DFT results

* AlPtCoIr (space group P4mm), (1 1 0) slab, 3.9 Å film: HISS vacuum work function 4.62 eV